Relaxed structures from a DFT study of an ordered monolayer of the amine C12H27N (R-NH2 → RNH2*, R = dodecyl) on bare AlN(10-10)

They can include metastable forms, forms that only their symmetry keeps from distorting, and reference structures, such as a clean host or a free molecule. Many lattices were held, and may come from another functional. Learned potentials proposed many of the starting structures, and made any amorphous part.

A slab (24 Al, 24 C, 54 H and 26 N atoms), relaxed in rev-vdW-DF2 with the first 24 atoms held:
128
Lattice="8.2133 4.3864 0 -2.3426 4.3864 0 0 0 48" pbc="T T F"
N 0.482 2.393 1
N 3.22 3.856 1
N 5.958 5.318 1
Al 1.306 0.851 1.201
Al 4.044 2.313 1.201
Al 6.782 3.775 1.201
Al -1.162 2.178 1.763
Al 1.576 3.64 1.763
N -2.057 3.853 1.84
Al 4.313 5.102 1.763
N 0.681 5.315 1.84
N 3.419 6.777 1.84
N -0.898 1.683 3.64
N 1.839 3.146 3.64
N 4.577 4.608 3.64
Al -0.01 0.019 3.68
Al 2.728 1.481 3.68
Al 5.466 2.944 3.68
Al 0.197 2.927 4.512
Al 2.935 4.389 4.512
N -0.699 4.605 4.535
Al 5.672 5.851 4.512
N 2.039 6.067 4.535
N 4.776 7.529 4.535
Al 1.362 0.741 6.342
Al 4.1 2.203 6.342
N 0.475 2.42 6.331
N 3.201 3.875 6.329
N 5.944 5.343 6.339
Al 6.841 3.661 6.352
Al -1.164 2.212 7.227
Al 1.563 3.663 7.25
N -2.066 3.884 7.243
Al 4.288 5.12 7.222
N 0.667 5.339 7.236
N 3.395 6.797 7.245
Al 2.719 1.485 9.021
N 4.575 4.591 9.046
N -0.88 1.685 9.051
Al 5.509 2.944 9.075
N 1.844 3.152 9.054
Al 8.176 4.373 9.076
Al 5.621 5.955 9.71
N -0.686 4.578 9.877
N 2.036 6.049 9.887
N 4.781 7.516 9.923
Al 0.217 2.922 10.006
Al 2.946 4.381 9.991
H -0.914 4.959 10.818
H 1.826 6.395 10.843
N 0.592 2.378 11.704
N 3.228 3.92 11.754
H 1.574 2.444 11.991
H 5.263 3.62 12.264
H 2.384 4.143 12.294
H 6.889 6.554 12.546
C 4.38 4.195 12.616
H 4.688 5.273 12.603
H 7.881 4.332 12.789
C -0.257 2.108 12.852
C 0.004 0.738 13.487
H 1.111 6.186 13.523
H 1.099 0.608 13.6
H -0.146 2.887 13.642
C 4.045 3.823 14.063
H 3.075 4.298 14.301
C 3.941 2.327 14.367
H 2.616 6.294 14.46
H 4.85 7.226 14.665
H 4.776 4.277 14.751
C 7.536 4.965 14.844
H 6.479 5.277 14.755
H 0.496 4.33 15.436
C 5.258 7.937 15.413
H 2.093 2.374 15.482
H -0.222 1.286 15.566
H 6.316 7.645 15.56
C 3.147 2.082 15.656
C 0.851 5.045 16.207
H 3.521 2.772 16.44
H 1.9 4.766 16.422
H 5.779 3.67 16.574
H 4.225 5.643 16.558
C 4.496 7.78 16.728
H 1.3 0.74 17.254
C 4.562 6.373 17.318
H -0.239 2.735 17.372
H 7.231 4.121 17.467
C 0.014 4.883 17.478
H 5.615 6.114 17.542
C 0.092 3.494 18.109
H 0.344 5.637 18.222
H 1.147 3.253 18.339
H 2.659 6.45 18.344
H 3.483 4.065 18.441
C 3.714 6.211 18.579
H -1.805 3.599 19.15
C 3.793 4.816 19.195
H 7.218 5.601 19.291
H 4.031 6.96 19.331
C -0.749 3.361 19.38
H 4.847 4.581 19.438
C -0.671 1.978 20.027
H -0.423 4.125 20.113
H 1.876 4.886 20.197
H 0.383 1.74 20.261
H 2.719 2.511 20.342
C 2.931 4.661 20.447
C 3.016 3.277 21.086
H 5.64 6.471 21.055
H 6.44 4.089 21.191
H 3.23 5.426 21.191
H 4.07 3.054 21.343
C 6.694 6.232 21.292
C 6.763 4.846 21.932
H -1.196 2.603 22.033
H 1.096 3.348 22.074
H 7.814 4.604 22.171
C 2.147 3.131 22.336
H -0.388 5.346 22.256
C 2.246 1.746 22.973
H 4.849 4.945 22.979
H 2.441 3.899 23.074
C 5.909 4.727 23.194
H 0.936 5.917 23.293
H 5.961 3.715 23.628
H 1.593 1.654 23.855
H 6.243 5.442 23.964

A slab (24 Al, 24 C, 54 H and 26 N atoms), relaxed in rev-vdW-DF2 with the first 24 atoms held:
128
Lattice="8.2133 4.3864 0 -2.3426 4.3864 0 0 0 48" pbc="T T F"
N 0.482 2.393 1
N 3.22 3.856 1
N 5.958 5.318 1
Al 1.306 0.851 1.201
Al 4.044 2.313 1.201
Al 6.782 3.775 1.201
Al -1.162 2.178 1.763
Al 1.576 3.64 1.763
N -2.057 3.853 1.84
Al 4.313 5.102 1.763
N 0.681 5.315 1.84
N 3.419 6.777 1.84
N -0.898 1.683 3.64
N 1.839 3.146 3.64
N 4.577 4.608 3.64
Al -0.01 0.019 3.68
Al 2.728 1.481 3.68
Al 5.466 2.944 3.68
Al 0.197 2.927 4.512
Al 2.935 4.389 4.512
N -0.699 4.605 4.535
Al 5.672 5.851 4.512
N 2.039 6.067 4.535
N 4.776 7.529 4.535
Al 1.368 0.746 6.341
Al 4.1 2.205 6.348
N 0.484 2.425 6.331
Al 6.838 3.662 6.347
N 3.194 3.876 6.343
N 5.938 5.339 6.328
Al -1.168 2.206 7.201
N -2.059 3.881 7.224
Al 4.288 5.126 7.232
N 3.396 6.804 7.243
Al 1.561 3.661 7.275
N 0.666 5.343 7.256
Al 2.732 1.493 9.042
N -0.89 1.671 8.994
Al 8.174 4.371 9.042
Al 5.513 2.959 9.075
N 1.821 3.146 9.114
N 4.572 4.608 9.052
Al 5.636 5.965 9.744
N -0.685 4.589 9.888
N 2.054 6.051 9.897
N 4.788 7.537 9.914
Al 0.143 2.889 9.999
Al 2.948 4.384 10.016
H -0.895 4.907 10.848
H 1.872 6.475 10.83
H -0.327 1.165 11.66
N -0.111 2.167 11.681
N 3.425 3.89 11.73
H 4.969 5.33 11.816
H 2.771 3.419 12.359
C 4.421 4.628 12.498
H 0.593 4.666 12.727
H 5.222 3.969 12.902
C 0.29 2.532 13.033
H 1.366 2.315 13.218
H 3.007 6.079 13.23
H -1.031 4.223 13.314
C 0.046 3.99 13.418
C 3.849 5.482 13.63
H 5.224 7.148 13.557
H -0.256 1.9 13.763
C 4.868 6.406 14.299
H 3.416 4.801 14.39
H 5.76 5.822 14.604
H 3.237 1.971 14.696
H 1.581 3.933 14.929
C 0.52 4.231 14.854
H 5.692 3.25 15.224
H 1.652 1.561 15.373
H 7.876 4.5 15.429
C 0.374 5.655 15.379
H -0.028 3.544 15.529
C 4.285 7.12 15.519
C 5.226 8.127 16.176
H 3.985 6.363 16.271
H 6.157 7.614 16.49
H 3.635 3.566 16.695
H 1.998 5.534 16.804
C 0.93 5.82 16.792
H 5.997 4.927 17.074
H -0.071 1.851 17.303
H 2.051 3.128 17.35
C 3.119 2.843 17.359
C 6.942 4.437 17.385
H 0.419 5.103 17.466
C -0.361 1.083 18.048
H 6.653 3.673 18.134
H 0.583 0.594 18.361
H 4.018 5.11 18.748
H 4.735 2.691 18.789
C 3.666 2.974 18.778
H 6.263 6.635 18.944
H 0.19 3.565 19.189
C 7.209 6.149 19.257
H 3.154 2.236 19.427
C 3.502 4.364 19.387
H 2.433 4.644 19.379
C -0.101 2.795 19.93
H 6.921 5.376 19.997
H 0.843 2.308 20.245
H -1.69 3.967 20.82
H 5.114 4.183 20.818
C 4.043 4.46 20.813
H 4.369 6.599 20.81
C -0.748 3.475 21.137
H 0.456 5.264 21.065
H 3.534 3.704 21.445
C 3.872 5.839 21.446
H 2.799 6.107 21.457
C 0.158 4.505 21.812
H -1.045 2.705 21.877
H 1.095 4.011 22.131
H 0.912 1.315 22.71
H 5.507 5.679 22.849
C 4.431 5.927 22.866
H 4.705 8.089 22.904
C -0.499 5.192 23.008
H 2.509 1.561 23.459
H 3.951 5.151 23.492
C 4.228 7.298 23.506
H 5.499 3.156 23.585
H -0.758 4.462 23.792
H 4.659 7.343 24.519

A slab (16 Al, 12 C, 27 H and 17 N atoms), relaxed in rev-vdW-DF2 with the first 16 atoms held:
72
Lattice="5.4756 2.9243 0 -2.3426 4.3864 0 0 0 48" pbc="T T F"
N 0.482 2.393 1
N 3.22 3.856 1
Al 1.306 0.851 1.201
Al 4.044 2.313 1.201
Al -1.162 2.178 1.763
Al 1.576 3.64 1.763
N -2.057 3.853 1.84
N 0.681 5.315 1.84
N -0.898 1.683 3.64
N 1.839 3.146 3.64
Al -0.01 0.019 3.68
Al 2.728 1.481 3.68
Al 0.197 2.927 4.512
Al 2.935 4.389 4.512
N -0.699 4.605 4.535
N 2.039 6.067 4.535
Al 4.102 2.203 6.345
N 0.469 2.42 6.342
N 3.208 3.877 6.327
Al 1.366 0.739 6.351
Al 1.573 3.676 7.228
Al 4.287 5.124 7.224
N 0.673 5.348 7.242
N 3.397 6.801 7.24
N 4.566 4.592 9.048
Al 0.028 0.02 9.069
Al 2.708 1.453 9.074
N 1.861 3.15 9.058
Al 0.139 3.033 9.693
N -0.692 4.595 9.905
N 2.049 6.05 9.886
Al 2.943 4.391 10.014
H 1.829 6.427 10.831
N 3.295 3.847 11.734
H -0.116 1.287 11.897
H -1.134 3.536 12.261
H 2.5 3.655 12.35
C 4.44 4.298 12.523
C -1.112 2.8 13.089
H 4.627 3.599 13.364
H 1.006 2.75 13.537
H 0.385 5.178 13.564
H 3.407 5.847 13.632
C 0.066 3.085 14.022
C 0.208 4.542 14.455
H -0.03 2.448 14.924
H -0.745 4.89 14.898
H 2.298 4.411 15.011
H 3.968 2.471 15.091
C 1.342 4.744 15.462
C 1.497 6.18 15.958
H 1.178 4.077 16.332
H 3.61 6.045 16.402
H 2.906 2.118 16.458
H -0.168 1.166 16.633
C 2.676 6.348 16.916
C 5.18 3.376 17.47
H 2.559 5.641 17.76
H -0.533 4.639 17.923
H 4.247 3.678 17.983
H 1.193 2.707 18.143
C 0.884 0.583 18.434
C 1.084 1.994 18.984
H 3.206 1.816 19.343
H -1.603 4.267 19.279
H 0.174 2.31 19.531
H 2.582 4.268 19.673
C 2.301 2.114 19.903
C 2.486 3.519 20.477
H 2.203 1.387 20.73
H 3.389 3.586 21.105
H 1.621 3.811 21.095

A slab (16 Al, 12 C, 27 H and 17 N atoms), relaxed in rev-vdW-DF2 with the first 16 atoms held:
72
Lattice="5.4756 2.9243 0 -2.3426 4.3864 0 0 0 48" pbc="T T F"
N 0.482 2.393 1
N 3.22 3.856 1
Al 1.306 0.851 1.201
Al 4.044 2.313 1.201
Al -1.162 2.178 1.763
Al 1.576 3.64 1.763
N -2.057 3.853 1.84
N 0.681 5.315 1.84
N -0.898 1.683 3.64
N 1.839 3.146 3.64
Al -0.01 0.019 3.68
Al 2.728 1.481 3.68
Al 0.197 2.927 4.512
Al 2.935 4.389 4.512
N -0.699 4.605 4.535
N 2.039 6.067 4.535
Al 1.366 0.742 6.345
N 0.473 2.417 6.327
N 3.201 3.878 6.341
Al 4.102 2.199 6.35
Al -1.168 2.211 7.216
Al 1.549 3.661 7.237
N -2.064 3.883 7.233
N 0.66 5.34 7.247
N -0.879 1.683 9.025
Al 2.773 1.484 9.079
Al 5.445 2.914 9.059
N 1.826 3.129 9.08
Al 2.892 4.497 9.714
N -0.687 4.586 9.882
N 2.052 6.061 9.91
Al 0.18 2.913 10.004
H -0.91 4.96 10.826
H 3.986 4.028 11.637
N 0.279 2.246 11.724
C -0.895 1.696 12.391
H 0.907 2.669 12.411
H 3.5 6.485 12.431
H 1.645 5.013 12.579
H 4.866 3.834 13.118
C 3.654 5.615 13.092
C 2.295 5.02 13.477
H 2.417 3.964 13.793
H 1.899 1.088 13.989
H -1.304 3.063 13.995
H 3.947 2.486 14.351
C 1.608 5.796 14.601
C 0.178 5.353 14.899
H 0.168 4.27 15.131
H -0.186 1.501 15.532
H 2.217 5.711 15.522
H 1.922 2.821 15.845
C 1.901 1.736 16.065
C 0.473 1.315 16.404
H -1.901 4.608 16.577
H 2.539 1.604 16.96
H 3.308 4.742 17.082
H -0.043 3.132 17.462
C -0.089 2.037 17.628
C 3.952 4.56 17.965
H 3.908 3.469 18.145
H 0.564 1.838 18.501
H 1.311 5.126 18.557
H 3.444 6.393 19
C 3.372 5.3 19.17
C 1.918 4.926 19.459
H 1.85 3.836 19.63
H 3.992 5.092 20.065
H 3.705 2.377 20.497
C 1.325 5.672 20.653
H 0.273 5.393 20.822
H 1.884 5.451 21.577

A slab (16 Al, 12 C, 27 H and 17 N atoms), relaxed in rev-vdW-DF2 with the first 16 atoms held:
72
Lattice="5.4756 2.9243 0 -2.3426 4.3864 0 0 0 48" pbc="T T F"
N 0.482 2.393 1
N 3.22 3.856 1
Al 1.306 0.851 1.201
Al 4.044 2.313 1.201
Al -1.162 2.178 1.763
Al 1.576 3.64 1.763
N -2.057 3.853 1.84
N 0.681 5.315 1.84
N -0.898 1.683 3.64
N 1.839 3.146 3.64
Al -0.01 0.019 3.68
Al 2.728 1.481 3.68
Al 0.197 2.927 4.512
Al 2.935 4.389 4.512
N -0.699 4.605 4.535
N 2.039 6.067 4.535
Al 1.366 0.742 6.346
N 0.473 2.416 6.325
N 3.201 3.878 6.338
Al 4.103 2.199 6.352
Al -1.168 2.207 7.215
Al 1.548 3.662 7.236
N -2.061 3.882 7.24
N 0.659 5.341 7.249
N -0.881 1.675 9.023
Al 2.773 1.493 9.08
Al 5.443 2.911 9.066
N 1.82 3.132 9.07
Al 2.891 4.491 9.729
N -0.687 4.597 9.9
N 2.051 6.059 9.915
Al 0.174 2.905 10.012
H -0.822 4.925 10.869
N 0.213 2.412 11.777
H 0.1 1.432 12.046
H 3.254 6.454 12.383
H 0.157 4.316 12.68
C -0.135 3.27 12.911
C -1.627 3.221 13.267
H 3.572 5.087 13.445
H 0.458 2.998 13.809
H 3.739 2.931 13.904
H 0.631 0.721 14.338
C -2.019 4.053 14.485
C 4.298 2.532 14.775
H 1.643 5.86 14.866
H -1.462 3.697 15.373
H 1.872 3.8 15.467
C 3.892 3.284 16.041
H 4.248 4.332 15.98
H 2.011 2.235 16.272
C 2.386 3.277 16.297
H 4.415 2.838 16.909
H 0.036 4.631 17.051
C 1.995 3.921 17.626
H 0.038 2.995 17.718
H 2.425 4.941 17.68
C 0.484 4.002 17.844
H 2.457 3.352 18.457
H 0.539 1.032 18.638
H -1.914 3.748 19.201
C 0.095 4.557 19.213
C -1.413 4.717 19.4
H 0.586 5.54 19.362
H 0.497 3.895 20.004
H 4.113 4.653 20.208
C 0.534 0.823 20.792
H 3.965 2.985 20.805
H 1.055 1.777 20.998
C 4.502 3.938 20.952
H -1.44 4.492 21.549
H 4.241 4.318 21.952

A slab (40 Al, 24 C, 54 H and 42 N atoms), relaxed in rev-vdW-DF2 with the first 40 atoms held:
160
Lattice="-1.9475 10.235 0 -7.8182 1.4622 0 0 0 48" pbc="T T F"
N -2.256 0.931 1
N -7.336 3.856 1
N -4.598 5.318 1
N -1.861 6.78 1
N -6.941 9.704 1
Al -6.512 2.313 1.201
Al -3.774 3.775 1.201
Al -1.037 5.237 1.201
Al -6.117 8.161 1.201
Al -3.379 9.623 1.201
Al -1.162 2.178 1.763
N -4.794 2.39 1.84
N -2.057 3.852 1.84
Al -6.243 5.102 1.763
Al -3.505 6.564 1.763
N -7.137 6.777 1.84
N -4.399 8.239 1.84
Al -8.585 9.489 1.763
Al -5.847 10.951 1.763
N -9.48 11.163 1.84
N -0.898 1.683 3.64
N -5.979 4.608 3.64
N -3.241 6.07 3.64
N -8.321 8.994 3.64
N -5.583 10.456 3.64
Al -0.01 0.019 3.68
Al -5.09 2.944 3.68
Al -2.352 4.406 3.68
Al -7.433 7.33 3.68
Al -4.695 8.792 3.68
Al -2.541 1.465 4.512
N -6.175 1.681 4.535
N -3.437 3.143 4.535
Al -7.621 4.389 4.512
Al -4.884 5.851 4.512
N -8.517 6.067 4.535
Al -2.146 7.314 4.512
N -5.78 7.529 4.535
N -3.042 8.991 4.535
Al -7.226 10.238 4.512
N -2.267 0.949 6.325
Al -3.721 3.667 6.343
N -4.623 5.337 6.312
N -1.862 6.797 6.308
Al -3.318 9.514 6.342
Al -6.445 2.193 6.362
N -7.329 3.881 6.353
Al -8.789 6.578 6.351
Al -6.069 8.052 6.359
N -6.967 9.736 6.363
Al -3.903 0.758 7.233
Al -1.17 2.183 7.214
N -2.067 3.843 7.214
Al -3.525 6.602 7.157
N -4.41 8.281 7.223
N -4.802 2.433 7.268
Al -6.237 5.153 7.26
N -7.163 6.812 7.264
Al -8.624 9.484 7.257
N -9.5 11.173 7.258
N -3.223 6.029 8.871
N -0.877 1.658 9.038
Al -2.311 4.402 9.007
Al -4.742 8.764 9.047
Al -7.776 1.46 9.087
Al -5.117 2.919 9.106
N -5.924 4.634 9.148
N -8.392 8.961 9.147
N -5.558 10.476 9.06
Al -7.417 7.304 9.159
Al -7.68 4.506 9.731
Al -7.278 10.319 9.731
N -6.164 1.659 9.939
N -3.416 3.128 9.904
Al -4.791 6.021 9.905
N -8.549 6.055 9.93
N -5.772 7.548 9.901
N -3.044 8.954 9.918
Al -2.494 1.467 9.995
Al -2.295 7.211 9.96
H -3.531 3.434 10.883
H -3.302 9.283 10.865
N -3.418 6.342 11.431
H -2.915 5.491 11.727
N -2.106 1.109 11.766
H -1.136 0.957 12.05
H -6.686 11.106 11.999
H -5.89 5.969 12.104
H -4.384 7.971 12.344
C -4.06 6.953 12.622
H -3.129 2.715 12.764
C -2.914 1.622 12.869
C -4.261 0.905 13.002
C -5.299 6.148 13.028
H -8.05 6.052 13.142
H -9.012 11.079 13.083
H -6.037 10.093 13.315
H -4.996 5.154 13.411
H -3.35 7.041 13.466
H -5.398 2.643 13.581
H -6.423 7.874 13.65
H -2.365 1.536 13.824
C -5.232 1.609 13.946
C -6.238 6.844 14.011
C -7.581 6.12 14.145
C -8.532 11.142 14.081
H -2.57 4.569 14.286
H -3.528 9.596 14.332
H -8.371 10.097 14.414
H -7.407 5.076 14.476
H -7.71 2.646 14.708
H -8.717 7.847 14.777
H -4.77 1.708 14.947
H -5.758 6.941 15.003
C -7.517 1.614 15.066
C -8.541 6.806 15.116
C -2.067 4.631 15.271
C -2.98 9.674 15.292
H -4.855 4.474 15.548
H -1.89 3.583 15.583
H -2.784 8.631 15.614
H -5.741 9.596 15.591
H -3.208 6.344 15.943
H -2.093 1.179 16.023
H -6.997 1.727 16.037
H -8.059 6.891 16.11
C -2.994 5.31 16.281
C -3.861 10.366 16.334
C -4.314 4.573 16.509
C -5.203 9.67 16.557
H -7.089 4.496 16.74
H -4.101 3.538 16.843
H -7.96 9.608 16.772
H -5.023 8.627 16.884
H -2.464 5.413 17.248
H -5.401 6.303 17.223
H -4.317 1.184 17.267
H -3.313 10.428 17.294
C -5.224 5.255 17.533
C -6.101 10.368 17.579
C -6.57 4.553 17.716
C -7.454 9.677 17.755
H -1.557 3.033 17.928
H -6.397 3.504 18.028
H -2.433 8.105 17.952
H -7.288 8.633 18.083
H -7.649 6.285 18.427
H -8.564 11.412 18.411
H -4.7 5.311 18.507
H -5.581 10.419 18.555
C -7.486 5.234 18.734
C -8.385 10.373 18.749
C -1.017 3.068 18.888
C -1.904 8.188 18.916
H -0.884 2.028 19.228
H -1.754 7.164 19.298
H -1.663 3.58 19.619
H -2.569 8.714 19.62
H -6.974 5.28 19.712
H -7.879 10.455 19.728

A slab (40 Al, 24 C, 54 H and 42 N atoms), relaxed in rev-vdW-DF2 with the first 40 atoms held:
160
Lattice="-1.9475 10.235 0 -7.8182 1.4622 0 0 0 48" pbc="T T F"
N -2.256 0.931 1
N -7.336 3.856 1
N -4.598 5.318 1
N -1.861 6.78 1
N -6.941 9.704 1
Al -6.512 2.313 1.201
Al -3.774 3.775 1.201
Al -1.037 5.237 1.201
Al -6.117 8.161 1.201
Al -3.379 9.623 1.201
Al -1.162 2.178 1.763
N -4.794 2.39 1.84
N -2.057 3.852 1.84
Al -6.243 5.102 1.763
Al -3.505 6.564 1.763
N -7.137 6.777 1.84
N -4.399 8.239 1.84
Al -8.585 9.489 1.763
Al -5.847 10.951 1.763
N -9.48 11.163 1.84
N -0.898 1.683 3.64
N -5.979 4.608 3.64
N -3.241 6.07 3.64
N -8.321 8.994 3.64
N -5.583 10.456 3.64
Al -0.01 0.019 3.68
Al -5.09 2.944 3.68
Al -2.352 4.406 3.68
Al -7.433 7.33 3.68
Al -4.695 8.792 3.68
Al -2.541 1.465 4.512
N -6.175 1.681 4.535
N -3.437 3.143 4.535
Al -7.621 4.389 4.512
Al -4.884 5.851 4.512
N -8.517 6.067 4.535
Al -2.146 7.314 4.512
N -5.78 7.529 4.535
N -3.042 8.991 4.535
Al -7.226 10.238 4.512
N -2.27 0.958 6.347
Al -6.459 2.203 6.344
N -7.356 3.874 6.328
N -4.618 5.333 6.333
N -1.868 6.807 6.335
Al -6.055 8.049 6.344
N -6.947 9.725 6.323
Al -3.71 3.656 6.355
Al -0.976 5.121 6.354
Al -3.318 9.515 6.352
Al -3.927 0.735 7.23
Al -1.169 2.22 7.245
N -4.819 2.409 7.236
N -2.073 3.887 7.247
Al -6.276 5.118 7.224
Al -3.52 6.582 7.201
N -7.138 6.804 7.232
N -4.415 8.259 7.248
Al -8.583 9.527 7.217
N -9.491 11.195 7.246
N -6.008 4.592 9.039
N -8.284 8.983 9.022
N -0.89 1.683 9.081
Al -5.067 2.943 9.056
Al -2.309 4.372 9.131
N -3.238 6.052 9.05
Al -7.473 7.274 9.054
Al -4.634 8.807 9.075
Al -1.975 10.229 9.084
N -5.597 10.434 9.068
Al -2.618 1.589 9.705
Al -2.168 7.408 9.7
Al -4.917 5.858 9.754
N -6.146 1.637 9.882
N -3.458 3.153 9.911
N -8.511 6.085 9.93
N -5.752 7.498 9.892
N -3.016 8.964 9.922
Al -7.663 4.462 10.036
Al -7.238 10.209 10.012
H -6.408 2.082 10.79
H -5.946 7.898 10.832
H -4.644 4.906 11.461
N -7.227 3.677 11.664
N -7.077 9.496 11.719
H -7.714 8.716 11.914
H -3.681 1.562 12.026
H -7.983 3.164 12.122
H -6.03 5.996 12.06
C -5.333 5.177 12.32
H -3.398 7.205 12.364
C -6.153 3.92 12.614
H -4.644 10.406 12.591
H -5.438 3.066 12.681
C -3.555 0.824 12.85
C -6.771 10.212 12.955
H -2.07 3.126 13.158
C -3.891 7.038 13.345
H -7.598 10.889 13.272
H -4.749 7.739 13.367
H -3.553 4.903 13.513
C -4.405 5.604 13.456
H -6.557 4.052 13.637
H -2.086 9.173 13.592
H -6.635 9.492 13.789
H -1.138 1.84 13.936
C -3.275 1.609 14.134
C -2.027 2.486 14.062
H -8.411 6.303 14.312
H -2.003 6.75 14.35
H -4.153 2.242 14.365
H -4.958 5.502 14.409
C -2.913 7.371 14.469
C -2.514 8.842 14.559
H -3.422 9.456 14.722
H -6.593 2.161 14.888
H -3.179 0.902 14.982
H -7.506 5.023 15.126
C -8.386 5.685 15.233
C -1.828 3.362 15.3
H -2.713 4.012 15.439
H -3.362 7.066 15.435
H -6.895 8.021 15.468
H -8.424 9.954 15.507
C -9.334 10.557 15.688
C -6.992 1.787 15.85
H -7.895 2.391 16.065
H -5.185 3.867 16.133
H -1.781 2.72 16.202
H -6.025 6.696 16.252
C -6.88 7.388 16.378
C -8.174 6.58 16.452
H -1.216 5.805 16.567
H -1.943 8.722 16.64
H -5.321 9.685 16.63
H -5.049 1.417 16.719
C -5.952 2.017 16.946
C -5.554 3.483 17.106
H -3.689 5.573 17.348
H -6.452 4.084 17.351
H -8.162 5.953 17.366
H -4.48 8.346 17.422
C -5.326 9.052 17.54
C -6.636 8.269 17.603
H -7.48 8.974 17.723
H -1.771 1.096 17.802
H -6.34 1.634 17.91
H -3.591 3.111 17.925
C -4.482 3.716 18.171
C -4.083 5.186 18.303
H -6.637 7.635 18.511
H -4.95 5.808 18.582
C -1.815 0.46 18.702
H -2.906 10.002 18.657
C -5.084 9.931 18.767
H -5.922 10.644 18.871
H -4.848 3.34 19.145
H -3.305 5.332 19.067
H -1.675 1.111 19.579
H -5.104 9.299 19.673
